Simulation summary

1. CsIS3 in R3m: PBEsol cell volume per atom 29.9 Å^3/atom
2. Hf2NbC3 in P-3m1: LDA cell volume per atom 11.6 Å^3/atom
3. ordered In$_{0.75}$Al$_{0.25}$As$_{0.5}$Sb$_{0.5}$ in Pmm2, No. 25: LDA cell volume per atom 29.2 Å^3/atom
4. SrPtGe3 in I4mm: HISS (remark: doubtful: differences from other cells or methods may come from unequal k-meshes, smearings or other settings; without LO-TO splitting) highest optical phonon frequency at Γ 229 cm⁻¹
5. Si$_2$CN$_4$ in Aea2, No. 41, under +2.25% shear between [001] and [100]: GFN1-xTB (tight binding) energy relative to the unstrained structure 1.244 meV/atom, stress in shear 1.237 GPa
6. KTlCd$_2$F$_4$Cl$_2$ in I4mm, No. 107, P = 1 GPa: r2SCAN (remark: without LO-TO splitting) highest optical phonon frequency at Γ 443 cm⁻¹
7. calcium bismuth oxide CaBi$_2$O$_6$ in P$\bar{3}$1m, No. 162: HSE06 computed smallest direct gap 3.082 eV
8. Y-Zr compound YZr$_3$ in P4/mmm, No. 123: HSE12 cell volume per atom 25.9 Å^3/atom